[r2SCAN+rVV10] Co5PtTe12 in C2/m: nearest neighbours (Co–Te) = 2.53 Å, nearest neighbours (Pt–Te) = 2.67 Å
[r2SCAN+U] K5FeO4 in Pbca: nearest neighbours (Fe–O) = 1.91 Å, nearest neighbours (K–O) = 2.58 Å
[r²SCAN] SrLaGa in Pnma: nearest neighbours (La–Ga) = 3.10 Å, nearest neighbours (Sr–Ga) = 3.34 Å
[r2SCAN+rVV10] C12H12Cl2N2O3 in P-1: nearest neighbours (C–Cl) = 1.74 Å
[r2SCAN+rVV10] KGeF3 in P2_1/m: nearest neighbours (Ge–F) = 1.84 Å, nearest neighbours (K–F) = 2.67 Å
[r2SCAN+rVV10] RbGa2I8 in C2/m: nearest neighbours (Ga–I) = 2.53 Å, nearest neighbours (Rb–I) = 3.71 Å
[r2SCAN+U] La3NpO4Cl4 in P4mm: nearest neighbours (La–O) = 2.38 Å, nearest neighbours (Np–O) = 2.38 Å, nearest neighbours (Np–Cl) = 3.10 Å, nearest neighbours (La–Cl) = 3.16 Å
[r2SCAN+rVV10] Cu3(SeO3)2Br2 in C2/m: nearest neighbours (Se–O) = 1.67 Å, nearest neighbours (Cu–O) = 1.91 Å, nearest neighbours (Cu–Br) = 2.37 Å
[r2SCAN+rVV10] K2InI3 in Immm: nearest neighbours (In–I) = 3.48 Å, nearest neighbours (K–I) = 3.48 Å
[r2SCAN+rVV10] BiNb3Te3 in P6_3/m: nearest neighbours (Nb–Te) = 2.79 Å, nearest neighbours (Bi–Nb) = 2.91 Å
[r²SCAN] Zr2IrAl3 in R-3m: nearest neighbours (Ir–Al) = 2.61 Å, nearest neighbours (Zr–Al) = 3.01 Å
[r2SCAN+rVV10] RbMgScSe3 in P21/m: nearest neighbours (Mg–Se) = 2.49 Å, nearest neighbours (Sc–Se) = 2.62 Å, nearest neighbours (Rb–Se) = 3.40 Å
[r²SCAN] Zr4Pt in I4/mmm: nearest neighbours (Zr–Pt) = 2.88 Å, nearest neighbours (Zr–Zr) = 3.13 Å
[r²SCAN] Sc6Se2S in P21/c: nearest neighbours (Sc–S) = 2.52 Å, nearest neighbours (Sc–Se) = 2.69 Å
[r2SCAN+rVV10] Y5CTe4 in I4: nearest neighbours (Y–C) = 2.47 Å, nearest neighbours (Y–Te) = 3.04 Å
[r²SCAN] Y4Cu2S in C2/m: nearest neighbours (Cu–Cu) = 2.62 Å, nearest neighbours (Y–S) = 2.70 Å
[r2SCAN+U+rVV10] K2Co(CO3)2·4H2O in P2_1/c: nearest neighbours (H–O) = 0.98 Å, nearest neighbours (C–O) = 1.28 Å, nearest neighbours (Co–O) = 2.08 Å, nearest neighbours (K–O) = 2.67 Å
[r²SCAN] CaY2In in P4/mmm: nearest neighbours (Ca–Y) = 3.46 Å, nearest neighbours (Y–In) = 3.46 Å
[r²SCAN] RbB3O5 in P212121: nearest neighbours (B–O) = 1.36 Å, nearest neighbours (Rb–O) = 2.85 Å
[r2SCAN+U+rVV10] RbAgCuCl5 in C2/c: nearest neighbours (Cu–Cl) = 2.22 Å, nearest neighbours (Ag–Cl) = 2.44 Å, nearest neighbours (Rb–Cl) = 3.24 Å
[r²SCAN] SrCu2Ag in R3m: nearest neighbours (Cu–Cu) = 2.50 Å, nearest neighbours (Cu–Ag) = 2.60 Å, nearest neighbours (Sr–Ag) = 3.13 Å
[r²SCAN] RbSr2CdF8 in Pmmm: nearest neighbours (F–F) = 1.92 Å, nearest neighbours (Cd–F) = 2.38 Å, nearest neighbours (Sr–F) = 2.44 Å, nearest neighbours (Rb–F) = 2.76 Å
[r2SCAN+U] Sr2UNpO6 in P2_1/c: nearest neighbours (Np–O) = 2.24 Å, nearest neighbours (U–O) = 2.25 Å, nearest neighbours (Sr–O) = 2.50 Å
[r²SCAN] Ra2CaUO6 in C2/m: nearest neighbours (U–O) = 2.09 Å, nearest neighbours (Ca–O) = 2.33 Å, nearest neighbours (Ra–O) = 2.85 Å
[r²SCAN] Ni2MnGe in P4/mmm: nearest neighbours (Ni–Ge) = 2.54 Å, nearest neighbours (Ni–Mn) = 2.54 Å
[r²SCAN] BaAg2Al5 in Immm: nearest neighbours (Ag–Al) = 2.51 Å, nearest neighbours (Ba–Ag) = 3.40 Å
[r2SCAN+rVV10] Rb3Y3PaSe8 in R-3m: nearest neighbours (Pa–Se) = 2.88 Å, nearest neighbours (Y–Se) = 2.88 Å, nearest neighbours (Rb–Se) = 3.42 Å
[r²SCAN] Sc4SnGe2 in I-42d: nearest neighbours (Sc–Ge) = 2.73 Å, nearest neighbours (Sc–Sn) = 2.87 Å
[r²SCAN] SrScBS4 in P21/m: nearest neighbours (B–S) = 1.92 Å, nearest neighbours (Sc–S) = 2.54 Å, nearest neighbours (Sr–S) = 2.91 Å
[r²SCAN] Nb2NiSi2 in Immm: nearest neighbours (Ni–Si) = 2.25 Å, nearest neighbours (Nb–Si) = 2.66 Å
[r²SCAN] YNiB4 in Cmmm: nearest neighbours (B–B) = 1.70 Å, nearest neighbours (Ni–B) = 2.22 Å, nearest neighbours (Y–B) = 2.59 Å
[r²SCAN] Ta2Nb3Au in P4/mmm: nearest neighbours (Ta–Nb) = 2.82 Å, nearest neighbours (Nb–Au) = 2.88 Å